DFT results

C3 Si3 Sn2 Zr2 [P3m1] (at 6 GPa) was studied in r2SCAN+rVV10, where its DOS near E$_{F}$ (about ±0.2 eV) equals 0.476 states/eV per atom.
Within rSCAN, 2H-niobium disulphide [P6$_{3}$/mmc] is found to have a DOS near E$_{F}$ (about ±0.2 eV) of 0.838 states/eV per atom.